Within r²SCAN, triclinic CsC4O3N2H4I (P-1) is found to have an average electron effective mass of 23.00 m0.

Within r²SCAN, orthorhombic Ba2Y2CuPtO8 (Pnma) is found to have an average electron effective mass of 31.00 m0.

orthorhombic CsYMgS3 (Cmcm) was studied in r²SCAN+rVV10, where its average electron effective mass equals 0.82 m0.

monoclinic CaHCl2 (C2/m) was studied in r²SCAN+rVV10, where its average electron effective mass equals 1.30 m0.

Within r²SCAN+rVV10, monoclinic CSO3ClF3 (P2_1/c) is found to have an average electron effective mass of 2.10 m0.

AlB12C2 (Cm) was studied in r²SCAN, where its average electron effective mass equals 0.84 m0.

Within r²SCAN+rVV10, KNa2TlCl4 (P2/m) is found to have an average electron effective mass of 0.81 m0.

rhombohedral CsNdTe2 (R-3m) was studied in r²SCAN+rVV10, where its average electron effective mass equals 0.47 m0.

orthorhombic Ba3BiP (Pnma) was studied in r²SCAN+rVV10, where its average electron effective mass equals 0.24 m0.

Within r²SCAN, rhombohedral Y6CmO12 (R-3) is found to have an average electron effective mass of 3.00 m0.

monoclinic RbMgScSe3 (P2_1/m) was studied in r²SCAN+rVV10, where its average electron effective mass equals 1.00 m0.

monoclinic Na4Ru(NO2)6·H2O (C2/c) was studied in r²SCAN, where its average electron effective mass equals 4.50 m0.

Within r²SCAN, orthorhombic Rb2PdRh2S4 (Fmmm) is found to have an average electron effective mass of 2.00 m0.

Within r²SCAN+rVV10, K2UNpS6 (P21/c) is found to have an average electron effective mass of 23.00 m0.

HgSnI2 (R3m) was studied in r²SCAN+rVV10, where its average electron effective mass equals 0.32 m0.

Within r²SCAN+U+rVV10, tetragonal Cs3FeCl5 (I4/mcm) is found to have an average electron effective mass of 34.00 m0.

Within r²SCAN, La2AlN3 (C2/c) is found to have an average electron effective mass of 1.30 m0.

CaCd5Cl12 (C2/m) was studied in r²SCAN+rVV10, where its average electron effective mass equals 0.42 m0.

ZrP2S7 (Fddd) was studied in r²SCAN+rVV10, where its average electron effective mass equals 2.70 m0.

monoclinic LiCuHfSe3 (P2_1/m) was studied in r²SCAN, where its average electron effective mass equals 0.52 m0.

Within r²SCAN+U+rVV10, orthorhombic Tl2MnF5·H2O (Cmcm) is found to have an average electron effective mass of 3.90 m0.

Within r²SCAN, tetragonal LaYO2Te (I4mm) is found to have an average electron effective mass of 3.50 m0.

Within r²SCAN, K3MnSc2S6 (C2/m) is found to have an average electron effective mass of 29.00 m0.

orthorhombic KTl4Cl5 (Immm) was studied in r²SCAN+rVV10, where its average electron effective mass equals 0.56 m0.